Computed values

compound, space group, case, method, remark, result
orthorhombic ZrHfO₄, Cmmm, substitutional In on the Zr site (In_Zr), r2SCAN with HSE06 band edges, further charges may be stable, emission width at 300 K (electron capture at charge 0) 0.68 eV
tetragonal YbOBr, P4/nmm, -, HSE06, -, calculated layer band gap 3.79 eV
monoclinic Sr₃Li₄Si₂N₆, C2/m, "(001) slab, outermost layer half a plane of Sr, subsurface 2 Li", r²SCAN, -, outer atoms move out from slab middle (Sr) -0.24 Å
half-Heusler SnAuMg, F-43m, "(111) slab, outermost layer Sn, subsurface Au", r²SCAN, -, work function 4.4 eV
Sr4As2O, I4/mmm, "(103) surface, ending in half a plane of Sr over As", r2SCAN+rVV10, -, surface energy 0.9 J/m²
tetragonal Bi₂NdO₄Br, P4/mmm, substitutional Sn on the Bi site (Sn_Bi), HSE06, 4f levels left out, transition level above valence band (+1/0) 1.28 eV; transition level below conduction band (+1/0) 0.86 eV; transition level above valence band (0/-1) 1.56 eV; transition level below conduction band (0/-1) 0.58 eV
monoclinic Ga₂SrO₄, P2₁/c, "substitutional Li on the Sr site (Li_Sr), Wyckoff site 4e at 0.22, 0.61, 0.23, growth conditions giving the lowest defect formation energy", r2SCAN with HSE06 band edges, further charges may be stable, formation energy with Fermi level in mid gap 1.46 eV
tetragonal Fe₂BaP₂, I4/mmm, "(101) slab, outermost layer half a plane of Ba, subsurface Fe", r²SCAN, -, work function 2.4 eV
orthorhombic Ga₆Fe₆Hf, Immm, "(101) slab, outermost layer HfFe₂Ga₂, subsurface Ga", r²SCAN, -, work function 4.3 eV
cubic CrRu₂Ge, Fm-3m, "(110) slab, outermost layer CrRu2Ge, subsurface CrRu2Ge", r²SCAN, -, moment within spheres of topmost atoms (Cr) 2.67 μB
tetragonal Cu₂Te₂O₅Cl₂, P-4, "(100) slab, outermost layer half a plane of O, subsurface Cl, from the bulk band edges", r²SCAN, -, electron affinity 5.7 eV
CaBiCuS3, P21/m, "(001) surface, ending in S over S and Bi", r²SCAN, -, tensile surface stress averaged over directions 1.7 N/m
tetragonal AlGaBaTe₄, P4/nbm, -, r2SCAN+rVV10 with HSE06 band edges, -, p type limit above valence band 0.11 eV; n type limit below conduction band -0.38 eV
orthorhombic SnBa₂S₄, Ama2, "(100) slab, outermost layer half a plane of Ba, subsurface S", r2SCAN+rVV10, -, surface energy 0.5 J/m²
monoclinic Ba₂GeTe₂Se₂, P2₁/m, "Te vacancy defect (Vac_Te), Wyckoff site 2e at 0.61, 0.25, 0.91, growth conditions giving the lowest defect formation energy", r2SCAN+rVV10 with HSE06 band edges, further charges may be stable, formation energy with Fermi level in mid gap 1.03 eV
orthorhombic Hf₂CuLaN₄, Cmcm, substitutional vanadium on the Hf site, r2SCAN with HSE06 band edges, -, zero phonon line (hole capture at charge 0) 0.59 eV; relaxation energy (hole capture at charge 0) 0.57 eV; mean phonon energy (hole capture at charge 0) 45 meV; lower bound on the Huang Rhys factor (hole capture at charge 0) 12.8; classical barrier to nonradiative capture (hole capture at charge 0) 0.00 eV